Calculated properties

crystal; case; theory; remark; TS Bader partial charge on the reacting O atom [e]; TS Bader partial charge on the reacting Si atom [e]; TS Bader partial charge on the reacting F atom [e]
amorphous SiO2 film surface carrying 4.1 fluorine atoms per nm²; etch step (*O)2SiF2 + F(g) → (*O)SiF3 + *O• (F• breaking the Si-O back bond, from the Si side), Si site, starting bonds (Å): F 1.56, F 1.58, O 1.60, O 1.61, cell 1.45 nm²; r2SCAN+rVV10; "one patch of a glass that a learned potential made; one site of one small amorphous model; the saddle covers only a later part of the step; the surface is metastable, as it has a lower form"; -1.08; 3.39; -0.84